DFT results

Task: estimate the LDA + Landauer transport result for Mn substituting for Ti at the (131) twin boundary in C54 TiSi2 (solute coverage 2.74 nm⁻², axes a < b < c) (remark: the same calculation in r2SCAN missed its lab check on pure metals' clean boundaries; the functionals differ widely on the added resistance; what a magnetic solute adds depends strongly on the functional; the functionals differ on the solute's moment; may not be converged; its magnetic state is unsure).
Answer: RA_↑ 4.76 fΩ m² and AR_↓ 4.76 fΩ m²

Q: What does PBEsol + Landauer transport give for Mn at the Σ9 (221)[1-10] symmetric tilt grain boundary in fcc Rh (substituting for Rh, 4.62 solute atoms per nm²) (remark: the same calculation in r2SCAN missed its lab check on pure metals' clean boundaries; what a magnetic solute adds depends strongly on the functional; may not be converged)?
A: The RA_↑ is 0.879 fΩ m² and the AR_↓ is 1.25 fΩ m².

Task: estimate the PBEsol + Landauer transport result for NiAl (CsCl structure) Σ3 (111)[1-10] STGB containing Co substituted for Ni (3.52 solute atoms/nm²) (remark: the same calculation in r2SCAN missed its lab check on pure metals' clean boundaries; what a magnetic solute adds depends strongly on the functional; the functionals differ on the solute's moment; may not be converged; its magnetic state is unsure).
Answer: RA_↑ 1.57 fΩ m² and AR_↓ 1.57 fΩ m²

Task: estimate the r²SCAN + Landauer transport result for the Co-doped Σ13 (510)[001] symmetric tilt GB in fcc Cu (solute in place of Cu, solute density per area 1.02 nm⁻²) (remark: this method missed its lab check on pure metals' clean boundaries; the functionals differ widely on the added resistance; what a magnetic solute adds depends strongly on the functional; may not be converged).
Answer: RA_↑ 0.226 fΩ m² and AR_↓ 0.246 fΩ m²